DFT results

Ag3NbSe2S2 [Cmm2, #35] by r2SCAN+SOC → Seebeck coefficient Sa of the undoped material at 900 K 453 uV/K, thermopower S (undoped, b direction, 900 K) 551 uV/K, Seebeck coefficient along c at zero doping and T = 900 K 477 uV/K